Simulation summary

Formula & Space group & Method & Remark & Result & experiment \\
\hline
infinite-layer SrCuO2 & P4/mmm & PBEsol+DMFT & - & maximum PM-phase persistent d-shell moment 0.165 Bohr magnetons; largest instantaneous d-shell magnetic moment 0.751 Bohr magnetons; quasiparticle mass enhancement 1/Z 1.603 & - \\
Sr2PtO4 & Cmmm & DFT (PBEsol) & - & electron effective mass m* 1.61 m_0 & - \\
HfZrTi6Ge4 & Amm2 & optB86b-vdW & doubtful: it includes the strain energy of another functional's geometry & formation enthalpy -0.67 eV atom⁻¹ & - \\
Hf2OsPdP2 & P-4m2 & r2SCAN meta-GGA & - & formation enthalpy -0.77 eV atom⁻¹ & - \\
HfIrCuIn & F-43m & optPBE-vdW & - & electronic DOS in a window of about ±0.2 eV centered on the Fermi energy 0.606 states/eV per atom; mean magnitude of the group velocity on the Fermi surface 4.417 10⁵ m/s; shear modulus (VRH average) 37.56 GPa; Young's modulus (Voigt–Reuss–Hill average) 104.3 GPa; elastic stiffness coefficient c11 175.1 GPa; elastic stiffness coefficient c12 145.2 GPa & - \\
FeCo3Zn4 & P4/mmm & DFT (PBEsol) & - & density 8.771 g cm⁻³; average nearest-neighbour interatomic distance 2.530 Å; a-axis length 2.553 Å; lattice parameter c 14.35 Å; average distance from the Zn site to its 8 nearest neighbors 2.534 Å & - \\
MnCoPt2Ni2 & P2/m & r2SCAN meta-GGA & without LO-TO splitting & highest Γ-point phonon frequency 285 cm-1 & - \\
CuAu-type CuInS2 & - & r2SCAN meta-GGA & - & strong-absorption onset (α = 10 μm⁻¹) 1.930 eV; reflectance R at λ = 589 nm 26.15 %; refractive index at a wavelength of 589 nm 2.922; 589 nm extinction coefficient 0.666; refractive index at a wavelength of 193 nm 2.116; 193 nm extinction coefficient 2.010 & CuInS2 (chalcopyrite, I-42d): refractive index 2.6 \\